First-principles data

| Compound | Symmetry | Functional | Result |
|---|---|---|---|
| MoNb$_{2}$Ru | Fm$\bar{3}$m | vdW-DF3-opt1 | average volume per atom 16 Å³ per atom |
| Nb$_{2}$Ta$_{2}$Ti | C2/m | mBEEF | heat of formation 0.0 eV atom⁻¹ |
| Ge$_{4}$N$_{8}$SiSn | Pm | DFT-PBEsol | static ε$_{r}$ 12 |
| Al$_{4}$P$_{3}$Sb | Pmm2 | DFT-HSE06 | highest phonon frequency at q = 0 for the cell used in the calculation 438.8 cm⁻¹ |